Q: What does DFT (r2SCAN) give for Tc3Co (P63/mmc, hexagonal)?
A: The mass per unit volume is 11.13 g/cm³, the energy above the convex hull of competing phases is -1 meV per atom, the cohesive energy E_c is 5.87 eV/atom and the electronic DOS g(E_F) is 0.78 per eV per atom.

Q: What does r²SCAN+rVV10 give for TlIn3Bi4 (P-43m, cubic) (NM calculation)?
A: The mass per unit volume is 8.78 g/cm³, the cohesive energy E_c is 2.52 eV/atom and the electronic DOS g(E_F) is 0.544 per eV per atom.

Task: estimate the DFT (r2SCAN) result for YRu2Si2 (I4/mmm, tetragonal) (NM calculation).
Answer: mass per unit volume 6.97 g/cm³, cohesive energy E_c 6.18 eV/atom and electronic DOS g(E_F) 0.421 per eV per atom

Q: What does DFT (r2SCAN) give for Ca6FeSb2 (P-62m, hexagonal)?
A: The mass per unit volume is 3.19 g/cm³, the energy above the convex hull of competing phases is 172 meV per atom, the cohesive energy E_c is 3.01 eV/atom and the electronic DOS g(E_F) is 0.12 per eV per atom.

Task: estimate the DFT (r2SCAN) result for Y2GeP (Cmcm, orthorhombic).
Answer: mass per unit volume 5.08 g/cm³, energy above the convex hull of competing phases 8 meV per atom, cohesive energy E_c 5.29 eV/atom and electronic DOS g(E_F) 0.32 per eV per atom

Task: estimate the DFT (r2SCAN) result for Zr5Ga2C3 (R-3m, rhombohedral).
Answer: mass per unit volume 6.46 g/cm³, energy above the convex hull of competing phases 16 meV per atom, cohesive energy E_c 6.58 eV/atom and electronic DOS g(E_F) 0.26 per eV per atom

Q: What does DFT (LDA) give for Sc4Ru7Ge6 (Im-3m, cubic)?
A: The mass per unit volume is 8.60 g/cm³, the energy above the convex hull of competing phases is 20 meV per atom and the electronic DOS g(E_F) is 0.65 per eV per atom.

Q: What does r²SCAN+U give for V7O13 (P1)?
A: The mass per unit volume is 4.65 g/cm³ and the energy above the convex hull of competing phases is 0 meV per atom.